Calculated properties

[evGW@r2SCAN] Sr3Ti2ZrO9 (P-3m1, No. 164), -2.4% biaxial strain in the (0001) plane: calculated direct gap E_g,dir = 5.021 eV
[rVV10] ZrSSe (P21/m), +0.75% biaxial strain in the (100) plane: mean atomic volume = 25.0 Å³ per atom
[rMS-RPBEl] ScBiS2 (C2/c), -1.6% uniaxial strain along [010]: density of states N(E) averaged over approximately E_F ± 0.2 eV = 0.120 states/eV per atom
[r²SCAN] Mg3GeS4 (I-42m): frequency of the lowest Γ-point optical mode (negative values denote imaginary frequencies) = 83.49 cm⁻¹, mean clamped-ion dielectric constant = 4.958, orientationally averaged refractive index in the long-wavelength limit = 2.227, birefringence (n_e − n_o) = -0.055
[GGA-PBEsol] AlBP2 (P3m1), +0.5% uniaxial strain along [1-100]: frequency of the lowest Γ-point optical mode (negative values denote imaginary frequencies) = 119.3 cm⁻¹, isotropic average of the lattice thermal conductivity tensor at 300 K = 53.37 W m⁻¹ K⁻¹, κ_lat ⊥ c at 300 K = 55.91 W m⁻¹ K⁻¹, c-axis κ_lat at 300 K = 48.29 W m⁻¹ K⁻¹, orientation-averaged phonon thermal conductivity at 300 K for isotopically pure material = 54.11 W m⁻¹ K⁻¹
[r²SCAN] Au2ZnSnS3Te (Cm, No. 8), on the lattice of Au2CdSnS3Te: density of states N(E) averaged over approximately E_F ± 0.2 eV = 0.142 states/eV per atom
[GGA-PBEsol] NbNi3Al4 (Pm, No. 6): bulk modulus B = 149 GPa
[vdW-DF-C09] ordered Hf0.5Zr0.5O2 (I-4m2, No. 119): mean atomic volume = 14.1 Å³ per atom
[HSE06] NbCo (Pmma, No. 51): mean atomic volume = 13.7 Å³ per atom
[LDA (VWN)] Co2PtNi (I4/mmm, No. 139), -3% biaxial strain in the (100) plane, other dimensions held: total magnetic moment per atom = 1.09 μ_B/atom
[GGA-PBEsol] Ca6ZrS8 (Fm-3m, No. 225): elastic tensor component C44 = 30.09 GPa, ν (Hill average) = 0.227, aggregate compressional wave velocity V_P = 6.077 km/s, transverse wave speed c_T in a polycrystalline solid = 3.610 km/s, θ_D^el = 416.6 K
[PET-OMat-S (machine-learned potential)] Nb6Cu3Ag (Amm2, No. 38), -0.75% biaxial strain in the (010) plane: frequency of the lowest Γ-point optical mode (negative values denote imaginary frequencies) = 45.24 cm⁻¹
[optB86b-vdW] HgMn4S2Te3 (R3m, No. 160), on the lattice of HgZn4S2Te3: density of states N(E) averaged over approximately E_F ± 0.2 eV = 0.583 states/eV per atom, electron spin polarization in an energy window around E_F = -41.32 %, largest atomic spin magnetic moment = 4.237 Bohr magnetons
[GGA-PBEsol] ordered YCl1.5I1.5 (P-6, No. 174): density = 4.643 g/cm^3, average nearest-neighbor distance = 2.892 Å, lattice constant a = 8.327 Å, c lattice constant = 3.960 Å, average Y-site bond length (9 nearest neighbors) = 3.067 Å
[AK13] ScGaAl2N4 (P2/m, No. 10) (remark: doubtful): conduction-band effective mass = 0.34 m0
[LDA] CaAu2Ge2 (I4/mmm, No. 139): ΔE_f = -0.51 eV atom⁻¹
[BEEF-vdW] BaMg2Cu2 (I4/mmm, No. 139): density of states N(E) averaged over approximately E_F ± 0.2 eV = 0.529 states/eV per atom
[HSE06] KGaSe2 (I-42d, No. 122): conduction-band effective mass = 0.29 m0
[HSE06] SrMg4Sc (F-43m, No. 216): ν (Hill average) = 0.255, aggregate compressional wave velocity V_P = 5.186 km/s, transverse wave speed c_T in a polycrystalline solid = 2.972 km/s, θ_D^el = 327.5 K
[AM05] Sb2OSeS (P1) (remark: doubtful: the cells may differ in a second way, such as a distortion that only some of them made, so their differences needn't come from the stated change): mean atomic volume = 24.1 Å³ per atom
[r²SCAN] Ta2Ti3C2N3 (P3m1), on the lattice of Ta2Mo3C2N3: density of states N(E) averaged over approximately E_F ± 0.2 eV = 0.469 states/eV per atom, electron spin polarization in an energy window around E_F = 48.24 %, largest atomic spin magnetic moment = 0.568 Bohr magnetons
[r²SCAN] Pb3Sn2S3Se2 (R3m, No. 160): lattice constant a = 4.237 Å, density = 6.872 g/cm^3
[r2SCAN+D3(BJ)-ATM] Lu4N2O3 (C2/m, No. 12) (remark: doubtful: it includes the strain energy of another functional's geometry): ΔE_f = -2.87 eV atom⁻¹
[WC] Cu2Si (Fm-3m, No. 225): density of states N(E) averaged over approximately E_F ± 0.2 eV = 0.369 states/eV per atom, mean magnitude of the group velocity on the Fermi surface = 10.61 10⁵ m/s
[GGA-PBEsol] CsBrF2 (R-3m, No. 166), -1.5% biaxial strain in the (0001) plane: mean atomic volume = 22.7 Å³ per atom
[vdW-DF3-opt1] TaNb2S2Se4 (P3m1, No. 156): mean atomic volume = 20.5 Å³ per atom
[PBEsol+D3(BJ)] Cs2Na3LiF6 (C2, No. 5) (remark: doubtful: it includes the strain energy of another functional's geometry): ΔE_f = -2.78 eV atom⁻¹
[HISS] MoNi2 (P6/mmm, No. 191): bulk modulus B = 278 GPa
[LDA] NaAsTe2 (R3m, No. 160): conduction-band effective mass = 0.11 m0
[GGA-PBEsol] ReB (Pnma): mean atomic volume = 10.1 Å³ per atom
[RS-DDH] Ga2Al5As5P2 (R3m, No. 160): calculated direct gap E_g,dir = 2.069 eV
[HSE06] CsScSe2 (C2/c): calculated band gap = 2.97 eV